First-principles data

| crystal | symmetry | system | method | remark | result | experiment |
|---|---|---|---|---|---|---|
| lead tin titanium oxide Pb$_2$SnTiO$_6$ | P4mm, #99 | - | r2SCAN | doubtful: it includes the strain energy of another functional's geometry | energy of formation -2.03 eV/atom | - |
| CdIn$_2$SiO$_6$ | I4/m, #87 | - | MACE-MPA-0 (machine-learned potential) | - | volume 11.8 Å³/atom | - |
| titanium platinum palladium silicide TiPt$_2$PdSi$_4$ | Pm, #6 | - | PET-OMat-S (machine-learned potential) | without LO-TO splitting | top optical phonon 383 cm-1 | - |
| LuSbPNF$_2$ | Pm, #6 | +1.6% biaxial strain in the (010) plane | PBE | - | energy relative to the unstrained cell 3.417 meV/atom; mean in-plane stress, positive in tension 2.038 GPa | - |
| BaPdNiAs2 | I-4m2 | - | PBEsol | - | density of states within about 0.2 eV of the Fermi level 0.701 states/eV per atom | - |
| Si-I | - | - | PBE | - | shear modulus (Hill average) 62.12 GPa; Young's modulus (Hill average) 151.1 GPa; energy relative to the R-3 structure -159.5 meV/atom | shear modulus = 66.5 GPa, Young's modulus = 169 GPa (single crystal, bulk crystal) |
| Cs2AgBiI6 | P4/mmm | - | r2SCAN | - | volume 45.8 Å³/atom | - |
| Li7BiO6 | R3 | on the lattice of Li7TaO6 | r2SCAN | - | calculated smallest direct gap 2.873 eV | - |